First-principles data

Crystal	Space group	Theory	Result
ordered Cd$_{0.2}$Zn$_{0.8}$S$_{0.8}$Te$_{0.1}$Se$_{0.1}$	Pm	PBEsol	average distance between Te and its 4 nearest neighbours 2.552 angstrom; average distance between Se and its 4 nearest neighbours 2.425 angstrom
ordered PdTe$_{0.5}$S$_{1.5}$	P2$_{1}$	PBE	average distance between Te and its 4 nearest neighbours 2.644 angstrom; average distance between S and its 4 nearest neighbours 2.575 angstrom